formula; case; theory; remark; result
a free-standing (111) film of 5 cation layers cut from polar orthorhombic (Pca21) Hf0.5Zr0.5O2; polar axis c, Hf and Zr in alternate planes, with 3 H2O taken up on each face and 1 × (H⁺ taken off on the positive face and H⁺ added on the negative face) per 45 Å² cell; r2SCAN+rVV10; not checked against measurements; "cation interlayer relaxation Δd_1,2 vs. bulk (counted from the P+ surface) 0.4 %; cation interlayer relaxation Δd_2,3 vs. bulk (counted from the P+ surface) 0.0 %; cation interlayer relaxation Δd_3,4 vs. bulk (counted from the P+ surface) 0.0 %; cation interlayer relaxation Δd_4,5 vs. bulk (counted from the P+ surface) -0.2 %"
nonpolar o-phase (Pbcn) ZrO₂ (110) film with 4 layers of metal ions and vacuum on both sides; indices for (a, b, c) = (5.0, 5.6, 5.2) Å, 2 H₂O(ads) per 39 Å² on each side; r2SCAN+rVV10; "not checked against measurements; the Pbcn crystal isn't quite a minimum; it may have no barrier to the lower form; only metastable"; "deviation of the cation interplanar spacing d_1,2 from its bulk value (planes indexed from the surface, averaged over the two film surfaces) -3.7 %; deviation of the cation interplanar spacing d_2,3 from its bulk value (planes indexed from the surface, averaged over the two film surfaces) -2.8 %"
nonpolar o-phase (Pbcn) HfO₂ (010) film with 4 layers of metal ions and vacuum on both sides; 4.9 x 5.7 x 5.2 Å reference cell for hkl, uncovered surfaces; r2SCAN+rVV10; this method missed its lab check; "deviation of the cation interplanar spacing d_1,2 from its bulk value (planes indexed from the surface, averaged over the two film surfaces) -2.4 %; deviation of the cation interplanar spacing d_2,3 from its bulk value (planes indexed from the surface, averaged over the two film surfaces) -1.0 %"